[r2SCAN meta-GGA] low-density amorphous InGaZnO4 (5.53 g/cm³), Ga atom (bonded to 5 O; 3.86 Å from the defect) at interstitial H (charge -1; as H on metal; nearest metals Ga at 1.7 Å, Zn at 1.8 Å, Zn at 2.1 Å, Zn at 3.3 Å and Ga at 3.7 Å) (remark: such values missed their lab check; a learned potential made the glass; usually not the lowest form at this charge; includes a lasting rearrangement of the glass): quadrupole coupling C_Q of ⁷¹Ga = -11.3 MHz, field-gradient asymmetry η = 0.68